Relaxed structures from a DFT study of these cases:
- O on N's site with added H near the interface of Al2O3 on Al0.25Ga0.75N(0001)
- O on N's site near the interface of Al2O3 on Al0.25Ga0.75N(0001)

They can include metastable forms and reference structures, such as a clean host or a free molecule. Learned potentials proposed many of the starting structures, and made any amorphous part.

A periodic cell (Al71Ga56H5N74O80), relaxed in HSE06:
286
Lattice="11.4785 0 0 -0.4415 11.47 0 -0.3357 -0.4538 23.5157" pbc="T T T"
N 3.484 0.888 0.015
N 5.572 3.179 0.042
N 2.524 4.001 0.12
N 10.943 4.796 0.111
N 7.837 5.494 0.072
N 0.795 10.093 0.061
N 0.35 1.685 0.202
N 8.716 2.399 0.155
N 4.707 6.292 0.2
N 6.914 8.594 0.186
N 6.528 0.166 0.317
N 1.729 7.084 0.274
N 10.034 7.844 0.324
N 3.942 9.331 0.252
N 9.105 10.923 0.327
Al 5.167 1.46 0.726
Ga 2.176 2.181 0.719
Ga 10.467 3.009 0.747
Ga 7.342 3.718 0.689
Ga 4.318 4.466 0.76
Ga 1.212 5.259 0.795
Ga 9.565 6.001 0.807
Ga 6.533 6.765 0.777
Al 3.481 7.574 0.839
Ga 0.348 8.353 0.846
Ga 2.559 10.625 0.753
Ga 10.948 11.34 0.801
Al 8.273 0.72 0.881
Ga 8.659 9.092 0.895
Al 5.66 9.838 0.859
N 5.159 1.394 2.672
N 2.143 2.175 2.701
N 10.502 2.972 2.701
N 7.387 3.724 2.692
N 4.314 4.492 2.72
N 1.225 5.309 2.748
N 6.516 6.798 2.733
N 3.39 7.558 2.725
N 5.654 9.893 2.744
N 2.542 10.668 2.715
N 10.935 11.37 2.744
N 8.226 0.685 2.76
N 9.602 6.012 2.763
N 0.382 8.308 2.786
N 8.715 9.086 2.81
Al 6.488 0.184 3.341
Al 3.433 0.929 3.324
Ga 0.346 1.698 3.334
Ga 5.629 3.19 3.322
Ga 2.544 3.995 3.315
Ga 4.747 6.286 3.345
Ga 3.863 9.363 3.333
Ga 8.725 2.476 3.357
Ga 10.939 4.746 3.379
Ga 7.822 5.501 3.357
Al 1.672 7.05 3.367
Ga 10.06 7.805 3.379
Ga 6.944 8.578 3.401
Ga 0.798 10.115 3.386
Ga 9.145 10.887 3.381
N 6.497 0.182 5.247
N 3.382 0.899 5.254
N 0.303 1.72 5.298
N 8.78 2.473 5.319
N 5.634 3.202 5.285
N 2.544 4.008 5.269
N 10.922 4.7 5.341
N 7.804 5.536 5.312
N 4.792 6.314 5.302
N 1.658 7.045 5.266
N 10.028 7.834 5.33
N 3.84 9.38 5.277
N 0.815 10.127 5.327
N 9.147 10.835 5.328
N 6.979 8.558 5.351
Ga 2.084 2.228 5.816
Ga 11.365 -0.092 5.935
Ga 8.269 0.678 5.924
Ga 5.147 1.423 5.921
Ga 7.408 3.725 5.923
Ga 4.324 4.511 5.879
Ga 1.21 5.271 5.941
Ga 9.598 6.022 5.921
Al 6.527 6.802 5.906
Ga 3.425 7.58 5.908
Ga 0.339 8.334 5.939
Al 8.724 9.08 5.924
Ga 5.624 9.863 5.912
Al 2.547 10.611 5.907
Al 10.503 2.951 5.963
O 1.986 2.472 7.764
N 4.274 4.49 7.822
N 6.534 6.797 7.794
N 8.742 9.086 7.82
N 2.598 10.519 7.781
N 11.361 -0.07 7.864
N 8.253 0.707 7.883
N 5.07 1.431 7.881
N 10.532 2.876 7.875
N 7.428 3.682 7.875
N 1.237 5.264 7.916
N 9.615 6.002 7.862
N 3.439 7.595 7.861
N 0.341 8.332 7.885
N 5.589 9.867 7.861
Ga 4.766 6.289 8.412
Ga 6.962 8.609 8.437
Ga 6.474 0.19 8.509
Al 8.762 2.439 8.464
Ga 5.61 3.213 8.452
Al 2.568 4.05 8.453
Ga 10.906 4.705 8.504
Ga 7.839 5.512 8.466
Ga 1.671 7.08 8.506
Ga 10.059 7.791 8.499
Al 3.871 9.337 8.463
Ga 0.807 10.137 8.53
Ga 9.169 10.879 8.482
Ga 3.355 0.776 8.625
Al 0.402 1.619 8.573
H 1.745 0.656 9.042
N 8.779 2.475 10.348
N 4.771 6.268 10.332
N 5.613 3.267 10.387
N 2.646 3.959 10.357
N 7.815 5.538 10.415
N 10.066 7.762 10.448
N 6.944 8.693 10.373
N 3.862 9.402 10.366
N 9.228 10.882 10.434
N 6.483 0.2 10.471
N 0.292 1.712 10.542
N 10.874 4.707 10.476
N 1.698 7.024 10.48
N 0.863 10.042 10.509
N 3.447 0.883 10.591
Ga 7.412 3.721 10.921
Ga 1.233 5.194 10.885
Al 4.383 4.551 10.982
Ga 6.507 6.863 10.959
Ga 3.499 7.587 10.973
Ga 8.755 9.11 10.994
Al 5.602 9.903 10.99
Ga 8.304 0.685 11.052
Ga 5.176 1.514 11.082
Ga 2.098 2.205 11.087
Al 10.453 2.948 11.056
Ga 0.344 8.258 11.141
Al 2.567 10.582 11.148
Ga -0.046 -0.177 11.182
Ga 9.541 6.018 11.168
H 8.341 0.717 12.593
O 4.731 4.759 12.747
O 1.166 4.993 12.717
O 6.608 7.346 12.723
O 5.333 9.901 12.731
O 7.345 3.382 12.759
O 3.882 7.471 12.775
O 9.077 8.961 12.819
O 4.773 2.035 12.889
O 10.406 2.996 12.883
O 2.591 10.756 12.944
O 1.9 2.444 13.004
O 9.01 6.115 13.006
O 0.24 7.876 13.046
O -0.235 10.731 12.994
Al 5.706 3.405 13.643
Al 8.167 7.65 13.555
Al 0.521 3.567 13.67
Al 5.329 8.283 13.695
Al 8.763 2.857 13.759
Al 3.994 6.031 13.803
Al 0.841 6.375 13.782
Al 4.175 10.723 13.848
Al 10.583 9.199 13.941
Al 3.345 2.176 14.003
Al 1.147 11.15 14.198
O 8.698 1.283 14.626
O -0.359 5.364 14.6
O 2.411 6.171 14.654
O 5.558 0.386 14.828
Al 9.337 5.709 14.794
O 6.975 8.559 14.753
O 4.161 3.557 14.859
O 5.114 6.77 14.912
O 4.258 9.293 14.875
O 3.113 0.699 15.005
O 9.595 7.602 14.99
O 0.45 0.799 15.071
O 6.704 2.915 15.095
O 9.035 3.959 15.063
O 0.75 9.647 15.13
O 9.485 10.196 15.113
Al 10.176 0.447 15.261
Al 7.055 1.084 15.438
O 0.844 3.355 15.404
O 7.528 5.851 15.536
Al 8.017 9.54 15.836
Al 6.516 7.237 16.007
Al 7.512 4.142 16.193
Al -0.119 4.742 16.331
Al 4.524 0.752 16.36
Al 2.357 6.345 16.425
O 7.285 11.009 16.408
Al 0.555 1.932 16.559
Al 4.363 3.866 16.602
Al 4.033 9.024 16.563
O 2.515 8.097 16.736
O 10.317 1.286 16.782
O 9.75 5.693 16.825
Al 0.99 9.106 16.776
O 0.745 6.134 16.882
Al 9.645 7.472 16.91
O 6.161 1.331 17.039
O 7.989 8.176 16.981
O 3.828 2.268 17.14
O 5.94 4.42 17.244
O 5.312 7.938 17.225
O 3.275 5.117 17.3
O 10.807 8.773 17.305
O 3.955 10.657 17.301
O -0.204 3.413 17.557
O 8.497 3.704 17.676
Al 7.173 0.281 17.93
O 1.514 1.33 18.002
Al 9.617 2.385 17.955
O 1.564 9.805 18.363
O 8.492 1.104 18.65
Al 9.082 5.246 18.564
Al 3.264 2.235 18.815
O 9.725 7.114 18.868
Al 5.064 7.583 18.947
Al 10.278 9.21 18.977
Al 1.521 -0.084 19.101
Al 5.889 4.548 19.064
O 5.903 10.704 19.087
O 2.104 3.592 19.22
Al 2.923 5.222 19.247
O 8.683 10.018 19.223
Al 4.084 10.57 19.214
O -0.634 10.924 19.184
Al 0.277 3.363 19.338
O 4.646 5.922 19.315
O 3.739 8.732 19.264
O 1.682 6.565 19.364
O 3.397 0.525 19.472
O 10.556 2.062 19.485
O 4.783 3.196 19.536
O 10.641 4.841 19.506
Al 1.941 8.368 19.527
Al 9.845 0.392 19.568
O 7.529 5.121 19.582
Al -0.185 6.574 19.695
Al 7.106 9.603 19.727
O 6.488 8.014 19.812
O 0.115 8.43 19.959
O 1.58 -0.346 21.018
O 6.704 1.999 21.225
O 0.54 3.526 21.221
O 3.037 5.038 21.176
O 3.978 10.53 21.19
O 9.282 0.527 21.293
O 2.043 8.59 21.345
O 3.398 2.201 21.43
Al 5.217 2.854 21.419
O 5.786 4.677 21.423
Al 3.177 0.374 21.545
O 8.924 3.764 21.479
Al 7.582 5.043 21.518
O 10.806 6.288 21.458
O 7.226 9.674 21.497
O 8.007 6.841 21.61
O 4.814 7.559 21.599
O 10.013 9.196 21.625
Al 0.468 9.518 21.626
Al 2.233 3.554 21.749
Al 10.582 4.465 21.706
Al 8.32 2.037 21.774
Al 4.462 5.812 21.846
Al 6.615 7.991 21.756
Al 3.664 8.923 21.901
Al 9.618 7.458 22.014
Al 8.737 10.393 22.023
H 0.008 1.21 22.698
H 6.221 -0.307 22.809
H 1.362 6.655 22.771

A periodic cell (Al71Ga56H5N74O80), relaxed in HSE06:
286
Lattice="11.4785 0 0 -0.4415 11.47 0 -0.3357 -0.4538 23.5157" pbc="T T T"
N 3.499 0.882 0.001
N 5.587 3.179 0.018
N 2.534 4.005 0.105
N 10.944 4.794 0.104
N 7.843 5.494 0.072
N 0.796 10.091 0.051
N 0.358 1.684 0.193
N 8.728 2.398 0.156
N 4.718 6.295 0.19
N 6.926 8.593 0.189
N 3.958 9.325 0.24
N 6.55 0.158 0.305
N 1.739 7.094 0.263
N 10.041 7.845 0.328
N 9.121 10.921 0.331
Al 5.192 1.456 0.696
Ga 2.187 2.18 0.696
Ga 7.354 3.717 0.688
Ga 4.334 4.468 0.737
Ga 2.567 10.61 0.725
Ga 10.481 3.007 0.75
Ga 1.216 5.269 0.769
Ga 9.571 6 0.807
Ga 6.541 6.765 0.78
Al 3.492 7.573 0.838
Ga 0.356 8.355 0.848
Ga 10.961 11.343 0.806
Al 8.29 0.718 0.885
Ga 8.67 9.095 0.904
Al 5.67 9.836 0.858
N 5.2 1.393 2.629
N 2.17 2.171 2.672
N 10.526 2.968 2.71
N 7.404 3.722 2.692
N 4.341 4.495 2.687
N 1.222 5.324 2.713
N 6.526 6.801 2.737
N 3.401 7.553 2.727
N 5.662 9.891 2.746
N 2.548 10.639 2.672
N 8.252 0.682 2.765
N 9.61 6.013 2.764
N 0.39 8.312 2.79
N 8.729 9.095 2.822
N 10.957 11.38 2.754
Al 3.474 0.897 3.24
Ga 2.557 4.016 3.248
Al 6.51 0.183 3.336
Ga 0.386 1.704 3.348
Ga 5.638 3.188 3.309
Ga 4.757 6.279 3.349
Ga 3.869 9.36 3.337
Ga 8.744 2.474 3.36
Ga 10.953 4.749 3.374
Ga 7.831 5.501 3.358
Al 1.679 7.048 3.364
Ga 10.069 7.805 3.383
Ga 6.955 8.58 3.406
Ga 0.813 10.117 3.39
Ga 9.174 10.893 3.401
N 3.472 0.803 5.105
N 6.535 0.177 5.242
N 2.548 4.064 5.163
N 0.394 1.743 5.34
N 8.808 2.473 5.325
N 5.637 3.203 5.276
N 10.928 4.703 5.341
N 7.811 5.537 5.315
N 4.799 6.307 5.311
N 1.659 7.042 5.268
N 10.035 7.834 5.337
N 3.845 9.368 5.294
N 0.827 10.127 5.341
N 6.995 8.561 5.359
N 9.199 10.849 5.359
Ga 2.257 2.219 5.701
Ga 8.294 0.678 5.93
Ga 5.158 1.414 5.892
Ga 7.413 3.723 5.913
Ga 4.299 4.495 5.886
Ga 1.226 5.251 5.925
Ga 9.604 6.02 5.923
Al 6.53 6.801 5.909
Ga 3.429 7.57 5.908
Ga 0.347 8.329 5.935
Al 8.742 9.088 5.931
Ga 5.634 9.867 5.908
Al 2.562 10.625 5.888
Ga -0.058 -0.061 5.98
Al 10.537 2.953 5.965
H 3.205 2.444 6.94
N 4.237 4.493 7.844
N 6.523 6.801 7.8
N 8.746 9.091 7.83
N 2.546 10.645 7.811
N -0.062 -0.043 7.948
N 8.278 0.701 7.894
N 5.151 1.43 7.866
N 10.489 2.891 7.885
N 7.42 3.696 7.871
N 1.249 5.189 7.917
N 9.614 6.002 7.869
N 3.418 7.626 7.867
N 0.345 8.311 7.89
N 5.574 9.873 7.86
Ga 5.608 3.234 8.439
Ga 4.744 6.296 8.419
Ga 6.949 8.612 8.437
Ga 6.497 0.183 8.512
O 1.889 2.233 8.517
Al 8.725 2.449 8.47
Al 2.551 3.954 8.541
Ga 10.899 4.708 8.52
Ga 7.831 5.519 8.47
Ga 1.672 7.035 8.504
Ga 10.052 7.786 8.509
Al 3.842 9.386 8.462
Ga 9.18 10.872 8.508
Ga 3.399 0.916 8.552
Ga 0.799 10.092 8.551
Al 0.215 1.66 8.694
N 4.759 6.281 10.341
N 8.752 2.47 10.356
N 5.585 3.271 10.381
N 2.65 4.005 10.447
N 7.799 5.536 10.422
N 6.921 8.696 10.373
N 3.835 9.415 10.362
N 6.449 0.203 10.474
N 3.362 0.883 10.512
N 10.864 4.689 10.494
N 1.678 7.025 10.482
N 10.049 7.754 10.458
N 0.833 10.045 10.518
N 9.194 10.869 10.455
N 0.223 1.651 10.617
Ga 7.384 3.717 10.926
Ga 1.22 5.204 10.921
Ga 5.116 1.514 11.046
Al 4.376 4.569 11.01
Ga 6.492 6.867 10.963
Ga 3.482 7.596 10.972
Ga 8.728 9.096 11.005
Al 5.576 9.906 10.991
Ga 8.268 0.681 11.067
Ga 2.05 2.228 11.055
Al 10.414 2.937 11.1
Al 2.538 10.595 11.13
Ga -0.095 -0.205 11.233
Ga 9.525 6.008 11.182
Ga 0.327 8.251 11.152
H 8.315 0.704 12.607
O 1.13 4.988 12.746
O 6.591 7.354 12.727
O 5.311 9.908 12.731
O 7.324 3.374 12.761
O 4.738 4.767 12.772
O 3.865 7.48 12.776
O 9.06 8.954 12.828
O 4.737 2.022 12.861
O 10.376 2.999 12.913
O 2.574 10.775 12.924
O 1.869 2.427 13.004
O 8.992 6.113 13.019
O -0.256 10.704 13.02
O 0.226 7.868 13.055
Al 5.684 3.385 13.643
Al 8.146 7.647 13.564
Al 0.508 3.546 13.68
Al 5.313 8.297 13.699
Al 8.73 2.861 13.784
Al 3.986 6.045 13.807
Al 0.824 6.372 13.805
Al 4.151 10.737 13.848
Al 3.319 2.157 13.99
Al 10.563 9.178 13.964
Al 1.132 11.14 14.206
O 8.689 1.278 14.633
O -0.379 5.377 14.628
O 2.404 6.169 14.662
O 5.547 0.397 14.824
Al 9.323 5.713 14.809
O 6.962 8.564 14.759
O 4.153 3.517 14.86
O 5.1 6.786 14.918
O 4.238 9.305 14.875
O 3.107 0.677 14.999
O 9.587 7.61 14.999
O 0.442 0.796 15.077
O 6.705 2.91 15.089
O 9.021 3.965 15.08
O 0.745 9.638 15.139
O 9.474 10.194 15.127
Al 10.167 0.446 15.268
Al 7.046 1.079 15.443
O 0.831 3.355 15.413
O 7.516 5.856 15.543
Al 8.005 9.542 15.846
Al 6.505 7.243 16.013
Al 7.499 4.143 16.2
Al -0.13 4.744 16.342
Al 4.516 0.75 16.362
Al 2.351 6.341 16.433
O 7.27 11.01 16.413
Al 0.545 1.931 16.567
Al 4.352 3.851 16.601
Al 4.025 9.024 16.564
O 2.511 8.093 16.742
O 10.307 1.288 16.786
O 9.738 5.699 16.839
Al 0.985 9.102 16.786
O 0.741 6.13 16.897
Al 9.636 7.477 16.924
O 6.153 1.334 17.041
O 7.98 8.176 16.988
O 3.815 2.258 17.146
O 5.93 4.412 17.241
O 5.306 7.944 17.228
O 3.271 5.109 17.298
O 10.803 8.774 17.313
O 3.953 10.656 17.302
O -0.214 3.413 17.564
O 8.488 3.705 17.683
Al 7.164 0.286 17.935
O 1.5 1.329 18.008
Al 9.608 2.387 17.962
O 1.565 9.804 18.366
Al 9.077 5.247 18.57
O 8.487 1.104 18.653
Al 3.27 2.236 18.828
O 9.724 7.123 18.879
Al 5.068 7.585 18.951
Al 10.274 9.205 18.989
Al 1.517 -0.086 19.103
Al 5.889 4.548 19.063
O 5.9 10.705 19.09
O 2.104 3.591 19.223
Al 2.924 5.222 19.245
O 8.679 10.021 19.218
Al 4.083 10.568 19.213
O -0.636 10.92 19.19
Al 0.274 3.36 19.34
O 4.648 5.921 19.308
O 3.741 8.73 19.265
O 1.684 6.564 19.364
O 3.395 0.523 19.47
O 10.55 2.061 19.488
O 4.788 3.194 19.533
O 10.639 4.843 19.509
Al 1.945 8.367 19.528
Al 9.842 0.389 19.568
O 7.526 5.127 19.58
Al -0.183 6.575 19.697
Al 7.106 9.606 19.729
O 6.496 8.015 19.809
O 0.121 8.429 19.961
O 1.582 -0.348 21.016
O 6.713 1.996 21.216
O 0.541 3.526 21.218
O 3.044 5.041 21.17
O 3.984 10.529 21.182
O 9.285 0.524 21.294
O 2.049 8.59 21.345
O 3.401 2.2 21.417
Al 5.227 2.851 21.418
O 5.791 4.677 21.415
Al 3.182 0.372 21.536
O 8.924 3.764 21.474
Al 7.585 5.043 21.518
O 10.811 6.288 21.459
O 7.229 9.674 21.499
O 8.013 6.839 21.61
O 4.825 7.558 21.589
O 10.012 9.192 21.616
Al 0.47 9.516 21.621
Al 2.238 3.555 21.735
Al 10.582 4.464 21.701
Al 8.327 2.035 21.773
Al 4.469 5.814 21.839
Al 6.624 7.991 21.758
Al 3.674 8.92 21.892
Al 9.622 7.457 22.017
Al 8.742 10.391 22.027
H 0.004 1.204 22.689
H 6.258 -0.329 22.799
H 1.378 6.681 22.761

A periodic cell (Al71Ga56H5N74O80, charge +1, net moment 1 μB), relaxed in HSE06:
286
Lattice="11.4785 0 0 -0.4415 11.47 0 -0.3357 -0.4538 23.5157" pbc="T T T"
N 5.579 3.174 0.023
N 8.716 2.395 0.132
N 2.532 3.993 0.098
N 10.947 4.792 0.091
N 7.84 5.488 0.067
N 0.797 10.078 0.062
N 0.352 1.665 0.205
N 4.713 6.281 0.194
N 6.916 8.579 0.176
N 3.955 9.312 0.234
N 6.534 0.148 0.288
N 1.742 7.066 0.262
N 10.039 7.83 0.312
N 9.114 10.911 0.336
Al 5.183 1.452 0.689
Ga 2.193 2.173 0.675
Ga 10.464 3.011 0.709
Ga 7.345 3.713 0.672
Ga 4.323 4.456 0.743
Ga 2.579 10.606 0.706
Al 8.268 0.72 0.845
Ga 1.219 5.242 0.777
Ga 9.569 5.988 0.793
Ga 6.534 6.751 0.77
Al 3.49 7.561 0.833
Ga 0.356 8.322 0.817
Al 5.665 9.824 0.844
Ga 10.955 11.32 0.8
Ga 8.659 9.064 0.867
N 5.184 1.391 2.629
N 8.217 0.69 2.727
N 2.168 2.159 2.655
N 10.497 2.981 2.665
N 7.396 3.718 2.68
N 4.32 4.479 2.706
N 1.233 5.285 2.736
N 6.514 6.782 2.731
N 3.397 7.544 2.727
N 5.662 9.881 2.736
N 2.569 10.64 2.662
N 9.607 6.003 2.755
N 0.391 8.266 2.764
N 8.709 9.052 2.786
N 10.94 11.349 2.799
Ga 0.372 1.752 3.239
Al 6.486 0.178 3.32
Al 3.466 0.903 3.253
Ga 8.731 2.475 3.338
Ga 5.637 3.184 3.302
Ga 2.558 3.974 3.306
Ga 7.827 5.492 3.348
Ga 4.749 6.265 3.346
Ga 3.877 9.346 3.334
Ga 0.867 10.045 3.3
Ga 9.073 10.856 3.286
Ga 10.946 4.744 3.369
Al 1.685 7.015 3.364
Ga 10.065 7.788 3.366
Ga 6.938 8.555 3.393
N 3.467 0.825 5.137
N 6.527 0.171 5.228
N 0.3 1.724 5.223
N 8.792 2.469 5.307
N 5.644 3.203 5.27
N 2.544 3.963 5.258
N 10.93 4.69 5.339
N 7.814 5.535 5.308
N 4.791 6.293 5.31
N 1.66 7.017 5.271
N 10.038 7.83 5.323
N 6.984 8.548 5.348
N 3.835 9.366 5.292
N 0.841 10.095 5.283
N 9.12 10.812 5.276
Ga 10.914 11.354 5.294
Ga 2.153 2.123 5.83
Ga 8.277 0.686 5.911
Ga 5.171 1.419 5.877
Al 10.513 2.944 5.949
Ga 7.413 3.726 5.91
Ga 4.308 4.483 5.888
Ga 1.23 5.224 5.946
Ga 9.606 6.012 5.916
Al 6.526 6.791 5.904
Ga 3.429 7.563 5.91
Ga 0.346 8.306 5.933
Al 8.728 9.062 5.916
Ga 5.63 9.86 5.899
Al 2.56 10.63 5.9
H 0.284 0.192 7.212
N 5.139 1.451 7.842
N 4.251 4.484 7.84
N 6.537 6.807 7.794
N 8.767 9.111 7.813
N 2.559 10.618 7.819
N 8.294 0.709 7.873
N 10.519 2.898 7.878
N 7.438 3.699 7.867
N 1.255 5.219 7.935
N 9.623 6.017 7.862
N 3.433 7.623 7.867
N 0.355 8.327 7.886
N 5.589 9.881 7.85
N 0.006 -0.001 8.167
O 1.981 2.31 8.392
Ga 5.626 3.239 8.446
Ga 4.762 6.299 8.418
Ga 6.965 8.621 8.434
Ga 6.498 0.196 8.499
Ga 3.409 0.907 8.543
Al 8.749 2.456 8.47
Ga 10.906 4.732 8.524
Ga 7.843 5.525 8.471
Ga 1.683 7.052 8.515
Ga 10.062 7.797 8.513
Al 3.868 9.377 8.466
Ga 9.173 10.885 8.512
Al 2.578 4.025 8.573
Ga 0.863 10.051 8.619
Al 0.29 1.776 8.759
N 4.78 6.291 10.337
N 8.782 2.479 10.354
N 5.605 3.28 10.381
N 7.816 5.545 10.418
N 6.948 8.712 10.365
N 3.858 9.425 10.362
N 6.465 0.217 10.457
N 3.371 0.897 10.504
N 2.671 4.027 10.465
N 10.877 4.708 10.494
N 1.695 7.042 10.487
N 10.068 7.769 10.457
N 9.225 10.89 10.45
N 0.28 1.707 10.641
N 0.862 10.043 10.556
Ga 7.405 3.726 10.928
Ga 1.232 5.224 10.934
Ga 5.132 1.524 11.046
Al 4.405 4.584 11.021
Ga 6.513 6.881 10.962
Ga 3.502 7.606 10.977
Ga 8.752 9.114 11.013
Al 5.6 9.918 10.99
Ga 8.285 0.694 11.067
Ga 2.101 2.258 11.117
Al 10.433 2.964 11.121
Al 2.568 10.605 11.146
Ga -0.063 -0.18 11.243
Ga 9.536 6.024 11.187
Ga 0.342 8.254 11.181
H 8.318 0.696 12.605
O 6.617 7.372 12.721
O 5.334 9.92 12.728
O 7.339 3.375 12.756
O 4.763 4.779 12.776
O 1.142 5.002 12.751
O 3.888 7.489 12.776
O 9.086 8.966 12.829
O 4.742 2.036 12.855
O 10.385 3.01 12.924
O 2.599 10.793 12.931
O 1.888 2.449 13.03
O 9.009 6.12 13.018
O -0.237 10.727 13.025
O 0.242 7.875 13.069
Al 5.7 3.392 13.646
Al 8.17 7.659 13.569
Al 0.508 3.576 13.704
Al 5.338 8.306 13.7
Al 8.734 2.865 13.797
Al 4.006 6.056 13.812
Al 0.839 6.38 13.82
Al 4.175 10.743 13.849
Al 3.338 2.165 14.011
Al 10.584 9.194 13.977
Al 1.15 11.156 14.22
O 8.701 1.276 14.63
O -0.365 5.363 14.623
O 2.423 6.175 14.663
O 5.556 0.412 14.822
Al 9.335 5.714 14.812
O 6.982 8.573 14.759
O 4.177 3.525 14.864
O 5.122 6.797 14.915
O 4.261 9.313 14.873
O 3.114 0.684 15.01
O 9.604 7.61 14.998
O 0.454 0.805 15.089
O 6.73 2.914 15.083
O 9.035 3.968 15.087
O 0.754 9.645 15.139
O 9.488 10.2 15.133
Al 10.179 0.453 15.275
Al 7.059 1.083 15.447
O 0.85 3.363 15.43
O 7.53 5.861 15.543
Al 8.017 9.551 15.853
Al 6.523 7.25 16.015
Al 7.51 4.149 16.203
Al 4.526 0.754 16.366
Al -0.119 4.749 16.352
Al 2.365 6.349 16.434
O 7.277 11.016 16.418
Al 0.553 1.938 16.577
Al 4.359 3.856 16.607
Al 4.04 9.029 16.56
O 2.526 8.1 16.739
O 10.314 1.294 16.793
O 9.75 5.7 16.841
Al 0.996 9.102 16.785
O 0.747 6.151 16.88
Al 9.648 7.478 16.922
O 6.16 1.343 17.041
O 7.993 8.181 16.989
O 3.818 2.261 17.144
O 5.937 4.416 17.237
O 5.318 7.948 17.228
O 3.273 5.11 17.3
O 10.813 8.775 17.312
O 3.963 10.659 17.303
O -0.207 3.42 17.573
O 8.493 3.709 17.687
Al 7.166 0.292 17.94
O 1.511 1.339 18.022
Al 9.61 2.39 17.968
O 1.573 9.805 18.367
Al 9.081 5.25 18.573
O 8.489 1.107 18.66
Al 3.26 2.232 18.82
O 9.73 7.12 18.88
Al 5.071 7.583 18.948
Al 10.281 9.209 18.982
Al 1.521 -0.087 19.106
Al 5.89 4.548 19.058
O 5.905 10.706 19.092
O 2.107 3.594 19.231
Al 2.928 5.222 19.245
O 8.687 10.021 19.226
Al 4.088 10.566 19.212
O -0.631 10.922 19.185
Al 0.279 3.354 19.345
O 4.651 5.921 19.308
O 3.745 8.728 19.27
O 1.686 6.566 19.359
O 3.399 0.519 19.475
O 10.552 2.061 19.494
O 4.784 3.196 19.528
O 10.639 4.84 19.523
Al 1.948 8.367 19.526
Al 9.847 0.388 19.566
O 7.525 5.127 19.579
Al -0.176 6.576 19.695
Al 7.11 9.606 19.727
O 6.497 8.015 19.808
O 0.123 8.433 19.961
O 1.583 -0.352 21.019
O 6.705 1.989 21.207
O 0.541 3.515 21.22
O 3.04 5.042 21.171
O 3.989 10.523 21.184
O 9.288 0.52 21.295
O 2.047 8.584 21.346
O 3.403 2.197 21.416
Al 5.221 2.849 21.401
O 5.79 4.671 21.417
Al 3.187 0.368 21.522
O 8.923 3.762 21.468
Al 7.583 5.039 21.508
O 10.824 6.292 21.459
O 7.232 9.667 21.501
O 8.014 6.833 21.605
O 4.824 7.547 21.588
O 10.018 9.191 21.625
Al 0.471 9.51 21.614
Al 8.321 2.033 21.748
Al 2.239 3.552 21.725
Al 10.584 4.466 21.679
Al 6.621 7.981 21.743
Al 4.468 5.805 21.839
Al 3.676 8.911 21.881
Al 9.624 7.451 21.998
Al 8.744 10.387 22.021
H 0 1.168 22.701
H 6.223 -0.34 22.78
H 1.385 6.634 22.758
N 3.161 0.422 23.506
